Calculated properties

clean Cu(111), reaction Ru(tmm)(CO)3 → Ru(tmm)(CO)2* + CO* (Ru(tmm)(CO)3 = tricarbonyl(trimethylenemethane)ruthenium) at a full inhibitor layer of (dimethylamino)dimethyl(octyl)silane (bound by SiMe2(nOct)(NMe2) → SiC12H28N* + ½ H2; 1.3 per nm²), less one molecule per cell,, in-plane cell area 1.48 nm², pressure of the gas 10 Pa by transition-state theory on optB88-vdW//r2SCAN+rVV10 (remark: not checked against measurements; the product can fall back, so it assumes a further step that takes 1 s; with estimated vibrations) -> log10(net TOF / s⁻¹) at 150 °C, without competing reactions 1.0, log10(net TOF / s⁻¹) at 250 °C, without competing reactions -1.5, log10(net TOF / s⁻¹) at 350 °C, without competing reactions -3.3